[r2SCAN-L] hexagonal CoCN2 (P63/mmc): density of states N(E) averaged over approximately EF ± 0.2 eV = 0.367 states/eV per atom
[r2SCANh] triclinic Hg4Mg2Se5S (P1): theoretical band-gap energy = 0.96 eV
[DFT-r2SCAN] rhombohedral PbNiH6 (R-3m): atomic volume = 9.1 Å³ per atom
[DFT-HSE06] monoclinic GaCuBeSe3 (Cc): atomic volume = 20.3 Å³ per atom
[r2SCAN+rVV10] monoclinic MoTi2Te6 (C2/m): enthalpy of formation = -0.58 eV atom⁻¹
[HSEsol] orthorhombic In3Ni5 (Cmmm), -0.8% biaxial strain in the (010) plane (remark: doubtful: the k-mesh, or the interpolation on it, may be too coarse): density of states N(E) averaged over approximately EF ± 0.2 eV = 0.414 states/eV per atom
[BEEF-vdW] trigonal Cd5MgS4Te2 (P3m1): G_Hill = 13.72 GPa, Young's modulus (Voigt–Reuss–Hill average) = 37.16 GPa, c11 = 60.78 GPa, c12 = 34.88 GPa, c13 = 29.52 GPa, c33 = 71.61 GPa
[SevenNet-l3i5 (machine-learned potential)] rhombohedral Al5Ni2RhRu2 (R-3m): bulk modulus = 202 GPa
[PBEsol+DMFT] orthorhombic SnNiCuAg (Pmmm), on the lattice of AgCuPdSn: largest local d moment surviving at long times in the paramagnet = 0.113 Bohr magnetons, highest instantaneous on-site magnetic moment of the d electrons = 0.961 Bohr magnetons, quasiparticle mass renormalization = 1.345
[DFT-HSE06] tetragonal PbPt5P (P4/mmm): atomic volume = 16.3 Å³ per atom
[DFT-PBEsol] orthorhombic Al4NiPt4Ru (Amm2) (remark: without LO-TO splitting): ω_max(Γ) = 367 1/cm
[SevenNet-0 (machine-learned potential)] tetragonal Co6TiTa (I4mm): enthalpy of formation = -0.26 eV atom⁻¹
[PET-MAD-S 1.6 (machine-learned potential)] PaRu2In (Fm-3m), +1.6% biaxial strain in the (001) plane: atomic volume = 18.3 Å³ per atom
[RS-DDH] orthorhombic WInN3 (Pmc21), on the lattice of YWN3: theoretical band-gap energy = 1.14 eV
[DFT-r2SCAN] orthorhombic SnCa2O4 (Fddd): enthalpy of formation = -2.59 eV atom⁻¹
[PET-MAD-S 1.6 (machine-learned potential)] cubic NbPbS3 (Pm-3m): G_Hill = 24.49 GPa, Young's modulus (Voigt–Reuss–Hill average) = 67.73 GPa, c11 = 149.1 GPa, c12 = 69.73 GPa, c44 = 17.55 GPa, VRH Poisson's ratio = 0.383